First-principles data

## hydrazine borane (BN2H7)
r2SCAN + spin-orbit coupling results
r2SCAN gap with the coupling: 6.27 eV